magnesium mercury sulfide MgHg3S4 (P-43m, No. 215) | r²SCAN | mass density 6.23 g/cm^3 | energy relative to the most stable decomposition products 39 meV per atom | crystal binding energy relative to isolated atoms 2.43 eV atom⁻¹
Ca8Tm4CuIn4Se20 (P1), no spin | r²SCAN+rVV10 | mass density 5.49 g/cm^3 | DOS at the Fermi level 0.13 per eV per atom
Zn3P2S8 (P-4n2, No. 118) | r²SCAN | mass density 3.06 g/cm^3 | energy relative to the most stable decomposition products -4 meV per atom | crystal binding energy relative to isolated atoms 3.24 eV atom⁻¹
Sc2CS (R-3m, No. 166) | r²SCAN | mass density 3.65 g/cm^3 | energy relative to the most stable decomposition products -62 meV per atom | crystal binding energy relative to isolated atoms 6.21 eV atom⁻¹ | DOS at the Fermi level 0.03 per eV per atom
zirconium aluminum carbide Zr3Al3C (Fd-3m, No. 227) | r²SCAN | mass density 5.12 g/cm^3 | energy relative to the most stable decomposition products 79 meV per atom | crystal binding energy relative to isolated atoms 5.70 eV atom⁻¹ | DOS at the Fermi level 0.76 per eV per atom
Sr23ZnNi24O72 (Cm) | r²SCAN+U | mass density 5.33 g/cm^3 | energy relative to the most stable decomposition products 21 meV per atom
vanadium molybdenum oxide VMoO2 (Pc, No. 7) | r²SCAN+U | mass density 5.89 g/cm^3 | energy relative to the most stable decomposition products 243 meV per atom
Zr4V4Ni3Ru intermetallic (Pm, No. 6) | r²SCAN | mass density 7.52 g/cm^3 | energy relative to the most stable decomposition products 82 meV per atom | crystal binding energy relative to isolated atoms 5.42 eV atom⁻¹ | DOS at the Fermi level 0.93 per eV per atom
Sr3As4 (Fdd2) | r²SCAN+rVV10 | mass density 4.72 g/cm^3 | energy relative to the most stable decomposition products -12 meV per atom | crystal binding energy relative to isolated atoms 3.74 eV atom⁻¹
chalcopyrite MgSiP2 | r²SCAN+rVV10 | mass density 2.29 g/cm^3 | energy relative to the most stable decomposition products -78 meV per atom | crystal binding energy relative to isolated atoms 3.95 eV atom⁻¹; vs observed: density = 2.3 g/cm³ (chalcopyrite, 298 K, X-ray)
cerium nickel silicide Ce2Ni3Si5 (Ibam, No. 72) | r²SCAN | mass density 6.34 g/cm^3 | energy relative to the most stable decomposition products -9 meV per atom | crystal binding energy relative to isolated atoms 5.31 eV atom⁻¹ | DOS at the Fermi level 0.64 per eV per atom
indium aluminum nitride InAl7N8 (Cm, No. 8) | r²SCAN+rVV10 | mass density 3.94 g/cm^3 | energy relative to the most stable decomposition products 45 meV per atom | crystal binding energy relative to isolated atoms 5.64 eV atom⁻¹